At the LDA level, a (11-20)-oriented surface of Ti<sub>2</sub>GeN (space group R-3m, No. 166) (9.0 Å film) shows a density of states within about 0.2 eV of the Fermi energy of 0.744 states/eV per atom.
At the r2SCAN level, a (101)-oriented surface of MoCo<sub>3</sub>Al<sub>2</sub> (space group P4/mmm, No. 123) (10.5 Å film) shows a density of states within about 0.2 eV of the Fermi energy of 0.636 states/eV per atom.
At the r2SCAN level, a slab model of the (10-10) surface of Ti<sub>2</sub>Rh<sub>3</sub>Cu (about 7 Å thick ({211} on the underlying cubic axes)) shows a density of states within about 0.2 eV of the Fermi energy of 0.738 states/eV per atom.
According to r2SCAN, TaWCN (space group P-6m2, No. 187) has a density of states within about 0.2 eV of the Fermi energy of 0.152 states/eV per atom.
According to optB88-vdW, a (100)-oriented surface of SrCo<sub>2</sub>Ga<sub>2</sub> (space group P4/nmm, No. 129) (6.2 Å film) has a density of states within about 0.2 eV of the Fermi energy of 0.989 states/eV per atom, a spin polarization P close to the Fermi level of -20.41 % and a maximum site-projected spin moment of 0.955 Bohr magnetons.
According to LDA, the (100) surface of CaAg2Sn (space group Pmmn) (12.2 Å film) has a density of states within about 0.2 eV of the Fermi energy of 0.386 states/eV per atom.
At the PBEsol level, a (001)-oriented surface of Rh<sub>6</sub>Zn<sub>5</sub>B (space group Immm, No. 71) (12.2 Å film) shows a density of states within about 0.2 eV of the Fermi energy of 0.723 states/eV per atom.
According to optB86b-vdW, YGeS (space group P4/nmm, No. 129) has a density of states within about 0.2 eV of the Fermi energy of 0.348 states/eV per atom.